Calculated properties

Q: What does PBEsol+U give for Mn3HgTe4 (P1) (uniaxially strained by +3% along [010])?
A: The maximum local spin moment is 4.571 μB.

Q: What does TM give for iron tetranitride (FeN4) (P-1)?
A: The maximum local spin moment is 0.000 μB.

Task: estimate the HISS result for ordered EuSe0.25Te0.75 (R-3m).
Answer: maximum local spin moment 6.966 μB

Q: What does r2SCANh give for gadolinium oxide (Gd2O3) (R-3c)?
A: The maximum local spin moment is 6.934 μB.

Q: What does PBEsol+SOC give for CaInVF6 (P312) (uniaxially strained by -2.25% along [0001])?
A: The maximum local spin moment is 1.855 μB and the maximum absolute local orbital moment is 0.317 μB.

Q: What does r2SCAN+rVV10 give for Sr2MnSnO6 (I4/m) (+2.4% (001) biaxial strain, out-of-plane dimension fixed)?
A: The maximum local spin moment is 2.653 μB, the total energy per atom referenced to zero strain is 16.72 meV/atom and the average in-plane normal stress (+ tensile, − compressive) is 8.790 GPa.

Task: estimate the PBEsol+SOC result for Mn2CoSn (F-43m) (remark: doubtful: the run may have ended in a false, metastable or unconverged electronic or spin state).
Answer: maximum local spin moment 3.245 μB

Task: estimate the DFT (PBEsol) result for silver iron sulfide (AgFeS2) (I-4).
Answer: maximum local spin moment 2.800 μB

Q: What does HSE06 hybrid DFT give for Ni3Pd (Fmmm)?
A: The maximum local spin moment is 1.096 μB.

Task: estimate the r2SCAN meta-GGA result for WVS2Se2 (P-6m2).
Answer: maximum local spin moment 1.042 μB

Task: estimate the HSE12s result for cesium hexafluoroosmate(V) (CsOsF6) (R-3m) ([1-100], [11-20] shear strain component = +2.4%).
Answer: maximum local spin moment 1.772 μB, total energy per atom referenced to zero strain 0.247 meV/atom and shear stress 0.170 GPa

Task: estimate the AM05+U result for VTl2F4 (I4/mmm) (+0.8% biaxial strain in the (001) plane).
Answer: maximum local spin moment 2.706 μB

Q: What does r2SCAN meta-GGA give for Hf2ZrVN4 (P4mm) (remark: not the ground state; doubtful)?
A: The maximum local spin moment is 1.845 μB.

Task: estimate the r2SCAN+rVV10 result for Ag2CoSnS4 (I-42m).
Answer: maximum local spin moment 2.433 μB

Task: estimate the DFT (PBEsol) result for MnBeZn2O4 (I-42m) (on the lattice of MgBeZn2O4).
Answer: maximum local spin moment 3.995 μB

Task: estimate the TPSS result for MnTe (F-43m) (on the lattice of MgTe).
Answer: maximum local spin moment 4.388 μB
In experiments on unstrained MnTe (NiAs type, P63/mmc), the ordered moment is 5 μB (for Mn).

Q: What does DFT (PBEsol) give for CaInFeF6 (P3m1)?
A: The maximum local spin moment is 3.947 μB.

Task: estimate the r2SCAN+rVV10 result for Fe2Ga2S5 (P-3m1) (uniaxially strained by +1.2% along [11-20]) (remark: not the ground state).
Answer: maximum local spin moment 3.568 μB, total energy per atom referenced to zero strain 0.230 meV/atom and longitudinal stress in uniaxial tension (+) or compression (−) 1.077 GPa

Task: estimate the r2SCAN+rVV10 result for VInSbF6 (P3) (+2% biaxial strain in the (0001) plane).
Answer: maximum local spin moment 2.357 μB, total energy per atom referenced to zero strain 3.073 meV/atom and average in-plane normal stress (+ tensile, − compressive) 1.562 GPa

Q: What does MS-B86bl give for MnWF6 (R-3)?
A: The maximum local spin moment is 4.596 μB.

Task: estimate the PBEsol0 result for InMnGaF6 (P312) (under biaxial strain of +3% in the (0001) plane).
Answer: maximum local spin moment 4.479 μB, total energy per atom referenced to zero strain 8.845 meV/atom and average in-plane normal stress (+ tensile, − compressive) 2.911 GPa

Q: What does r2SCAN+rVV10 give for Mo2TiS3Se3 (R3) (at the lattice parameters of Zr2TiS3Se3)?
A: The maximum local spin moment is 1.614 μB.

Task: estimate the revTPSS result for RbCrS2 (R3m) (under biaxial strain of +2% in the (10-10) plane).
Answer: maximum local spin moment 3.012 μB

Q: What does B1WC give for Mg3Mn3Se4Te2 (P3m1) (under biaxial strain of +3% in the (0001) plane) (remark: not the ground state)?
A: The maximum local spin moment is 4.515 μB.